Simulation summary

Q: What does r²SCAN molecular dynamics give for one impact of a neutral 50 eV Ar atom on initially bare Si(100), with buckled dimers (p(2×2)), after adding 10.2 Cl per nm² (incident along the normal, aimed at a point 0.1 Å from the middle of the widest gap between the top atoms, on a line that passes 0.29 Å from Cl 1.1 Å below the top and 0.60 Å from Si 3.0 Å below the top, slab at 0 K, depths below the host's highest atom, negative above it) (remark: the slab is thin for this impact; one trajectory, not a mean)?
A: The projectile depth at 35.3 fs is 0.36 angstrom, the projectile depth at 52.4 fs is 0.46 angstrom, the projectile depth at 123.2 fs is 0.13 angstrom, the projectile depth at 206.6 fs is -0.74 angstrom, the projectile depth at 290.3 fs is -1.68 angstrom and the projectile depth at 374.3 fs is -2.60 angstrom.